DFT results

| Crystal | Space group | System | Theory | Average volume per atom [Å3/atom] |
|---|---|---|---|---|
| Al2GaIrSc3Ge2 | Amm2, orthorhombic | - | DFT-r2SCAN | 17.4 |
| SnBaN2 | I-42d, tetragonal | - | PET-OMAD-S (machine-learned potential) | 18.3 |
| YTiPt | P4/nmm | - | DFT-PBEsol | 21.0 |
| Sn2PbSi5 | P-42m | -0.75% uniaxial strain along [001] | PET-MAD-S 1.6 (machine-learned potential) | 26.0 |
| Zn2Pt2AgLa | Cccm, orthorhombic | - | DFT-r2SCAN | 18.5 |
| ordered Bi2Te2Se0.5S0.5 | P2/m, monoclinic | - | optB86b-vdW | 32.1 |
| CuRuY | Imma, orthorhombic | +2% biaxial strain in the (001) plane | DFT-r2SCAN | 17.2 |
| Rh3Zn | Pm-3m | - | vdW-DF2 | 15.5 |
| TiYBr6 | R3, rhombohedral | - | BEEF-vdW | 34.4 |
| SnPt2HfCa | I-4m2, tetragonal | - | PET-OMat-S (machine-learned potential) | 22.4 |
| Bi3Y4Sb | Cmmm, orthorhombic | - | DFT-PBEsol | 29.9 |
| PtPb4S4Se | R-3m, rhombohedral | - | rev-vdW-DF2 | 25.3 |